DFT results

[r2SCAN ΔSCF on r2SCAN+rVV10 geometries] pristine (010) facet of Pnma NiSi (smallest lattice constant b), surface Ni atom (bonded to 6 Si, and to Ru of the adsorbate; 1.5 Å below the adsorbate-free surface's top heavy atom) beside reacted RuO4 (split into O3Ru (on Ni and Si) and O (on Si)), coverage 0.89 per nm² (remark: its lab check passed, but had no case like this; the thin slab distorts; the surface is metastable, as it has a lower form; other products may be lower): Ni 2p3/2 core-level shift with respect to the substrate line = -0.26 eV, initial-state component of the Ni 2p3/2 binding energy shift with respect to the substrate line = -0.23 eV, screening component of the substrate-referenced nickel 2p3/2 binding-energy shift = -0.03 eV